Computed values

formula & case & functional & remark & thermodynamic threshold energy at 0 K [eV] \\
\hline
dissociative attachment process e + CI$_{2}$ → I⁻ + CI in the gas phase & - & r2SCAN-D4//ωB97X-D3(BJ) & not checked against measurements & -0.86 \\
reaction NbO(OH)3(g) + e⁻ → NbO(OH)2(g) + OH⁺(g) + 2e⁻ & - & ωB97M-V//ωB97X-D3(BJ) & not checked against measurements & 18.04 \\
the gas-phase dissociative ionization e⁻ + Ir(hfac)(CO)2 → Ir(hfac)(CO)⁺ + CO + 2 e⁻ & hfac: hexafluoroacetylacetonato & ωB97M-V//ωB97X-D3(BJ) & not checked against measurements; far from the other functionals & 11.04 \\
the gas-phase dissociative ionization e⁻ + Ru(EtCp)(CO)2 → Ru(EtCp)(CO) + CO⁺ + 2 e⁻ & - & B2GP-PLYP-D3(BJ)//ωB97X-D3(BJ) & not checked against measurements & 16.51 \\